DFT results

Zr3Ni4Ge2 (space group P-62m) by r2SCAN -> nearest-neighbour Ni–Ni distance 2.45 angstrom, Zr–Ni nearest-neighbor distance 2.48 angstrom, Ni–Ge nearest-neighbor distance 2.50 angstrom
CaTa2Ru3 (space group P4/mmm), Mössbauer hyperfine parameters of 99Ru by r2SCAN -> average Mössbauer isomer shift (IS) referenced to ruthenium metal -0.07 mm/s
Ca2Mn2Si2C (space group C2/m) by r2SCAN -> Drude plasma frequency 1.11 eV, v_F,rms 2.15 ×10⁵ m/s, ρ_0 × λ 92.1 ×10⁻¹⁶ Ω m², minimum unscreened plasma frequency 0.99 eV, ω_p,max 1.22 eV, ρλ along the most favorable axis 79.1 ×10⁻¹⁶ Ω m²
RuIBr2 (space group Amm2) by r²SCAN+rVV10 -> EFG V_zz (Ru) 14.2 ×10²¹ V/m², EFG asymmetry parameter η at the Ru site 0.13, magnitude of C_Q(Ru) 158 MHz, highest NQR transition frequency for Ru 47.1 MHz, EFG V_zz (I) -69.1 ×10²¹ V/m², EFG asymmetry parameter η at the I site 0.09
Fr3VOF5 (space group I4mm) by r²SCAN+U -> magnitude of C_Q(O) 1.55 MHz, highest NQR transition frequency for O 0.464 MHz
Sc4Ni3Si (space group Pmm2) by r2SCAN -> formation energy from the elements -0.55 eV atom⁻¹
HfCoRh4Zn2 (space group P4/mmm) by r2SCAN -> Co–Rh nearest-neighbor distance 2.59 angstrom, Rh–Zn nearest-neighbor distance 2.59 angstrom, Hf–Rh nearest-neighbor distance 2.69 angstrom
Cu4Au3Zn2 (space group P-1) by r2SCAN -> ⟨q_Bader⟩(Cu) 0.18 e, ⟨q_Bader⟩(Au) -0.57 e, ⟨q_Bader⟩(Zn) 0.48 e
Nb6VGa (space group Pm-3) by r2SCAN -> C_abs/V of a small sphere in water (400–700 nm) 12 μm²/μm³, C_abs/V of a small sphere in water (700–1350 nm) 3.0 μm²/μm³
RuRh2Pt (space group I-4m2) by r2SCAN -> real part of the relative permittivity at 633 nm -29, imaginary relative permittivity (2nk) at 633 nm 34
C4H3BrO4 (space group P-1) by r²SCAN+rVV10 -> electron effective mass along a direction 2° from [1−11] 4.3 m0, electron effective mass along a direction 17° from [1−1−1] 8.8 m0, electron effective mass along a direction 20° from [11−1] 19 m0
La2SI2 (space group R-3m) by r²SCAN+rVV10 -> C_abs/V of a small sphere in water (400–700 nm) 16 μm²/μm³, C_abs/V of a small sphere in water (700–1350 nm) 20 μm²/μm³
TbNiGe (space group Pnma) by r2SCAN -> real part of the relative permittivity at 633 nm 2.9, imaginary relative permittivity (2nk) at 633 nm 15
C14H18O10S2 (space group P-1) by r²SCAN+rVV10 -> formation energy from the elements -0.52 eV atom⁻¹
ScPdIn5 (space group P4/mmm) by r2SCAN -> elastic stiffness C11 119 GPa, elastic stiffness C12 39.9 GPa, elastic stiffness C13 56.6 GPa, elastic stiffness C33 119 GPa, elastic stiffness C44 20.6 GPa, elastic stiffness C66 23.0 GPa
LiMoF4 (space group P21/c) by r²SCAN+U -> distance to the convex hull 15 meV per atom, crystallographic density D_x 4.12 g/cm^3